{"compound": "In₄PtRhSc₂", "space_group": "Amm2, orthorhombic", "method": "r²SCAN", "ρλ along the worst axis [×10⁻¹⁶ Ω m²]": 17.0}
{"compound": "Pd₄NiLa₂Sb₃", "space_group": "P4̄m2, tetragonal", "method": "r²SCAN", "ρλ along the worst axis [×10⁻¹⁶ Ω m²]": 58.6}
{"compound": "CaLaRhGe2", "space_group": "C2/m", "method": "r²SCAN", "ρλ along the worst axis [×10⁻¹⁶ Ω m²]": 87.8}
{"compound": "Bi₃InPd₁₂", "space_group": "P4/mmm, tetragonal", "method": "r²SCAN", "ρλ along the worst axis [×10⁻¹⁶ Ω m²]": 35.5}
{"compound": "SnPt₂BaSb", "space_group": "P4/nmm, tetragonal", "method": "r²SCAN", "ρλ along the worst axis [×10⁻¹⁶ Ω m²]": 27.8}
{"compound": "Cu₄SrSbP₂", "space_group": "P4/mmm, tetragonal", "method": "r²SCAN", "ρλ along the worst axis [×10⁻¹⁶ Ω m²]": 25.5}
{"compound": "Ti8Al4CO3", "space_group": "P-3m1", "method": "r²SCAN", "ρλ along the worst axis [×10⁻¹⁶ Ω m²]": 82.6}
{"compound": "Ag₁₅Mg₂Sr₂", "space_group": "R3̄m, rhombohedral", "method": "r²SCAN", "ρλ along the worst axis [×10⁻¹⁶ Ω m²]": 13.9}
{"compound": "Pd5GaTe", "space_group": "P4/mmm", "method": "r²SCAN", "ρλ along the worst axis [×10⁻¹⁶ Ω m²]": 20.1}
{"compound": "La3RuGe2", "space_group": "Pnma", "method": "r²SCAN", "ρλ along the worst axis [×10⁻¹⁶ Ω m²]": 150}
{"compound": "Cu₄PtLa", "space_group": "P6̄m2, hexagonal", "method": "r²SCAN", "ρλ along the worst axis [×10⁻¹⁶ Ω m²]": 20.6}
{"compound": "CuAgZn2", "space_group": "P4/mmm", "method": "r²SCAN", "ρλ along the worst axis [×10⁻¹⁶ Ω m²]": 10.0}